{"compound": "Ni₆LiP₄", "space_group": "P6̄m2, #187", "method": "DFT-r2SCAN", "formation energy [eV/atom]": -0.58}
{"compound": "Al₄C₂Sn", "space_group": "R3m, #160", "method": "DFT-PBE", "remark": "doubtful: it includes the strain energy of another functional's geometry", "formation energy [eV/atom]": 0.06}
{"compound": "Na2OsS4", "space_group": "P-62m", "method": "DFT-PBE", "formation energy [eV/atom]": -0.39}
{"compound": "Ti4CN3", "space_group": "Pm-3m", "method": "DFT-PBEsol", "formation energy [eV/atom]": -1.73}
{"compound": "ordered AlSe₀.₅S₀.₅", "space_group": "P6̄m2, #187", "method": "PET-OMat-S+D3(BJ) (machine-learned potential)", "formation energy [eV/atom]": -0.77}
{"compound": "FeSi", "space_group": "Fm-3m", "method": "MACE-MPA-0 (machine-learned potential)", "remark": "not the ground state", "formation energy [eV/atom]": 0.21, "expt.": "FeSi (P213): formation enthalpy = -18.8 kcal/mol (293 K, aluminium solution calorimetry)"}
{"compound": "ScRuGe", "space_group": "P-62m", "method": "rSCAN", "formation energy [eV/atom]": -0.87}
{"compound": "ScInN2", "space_group": "R-3m", "method": "DFT-r2SCAN", "remark": "doubtful: it includes the strain energy of another functional's geometry", "formation energy [eV/atom]": -1.07}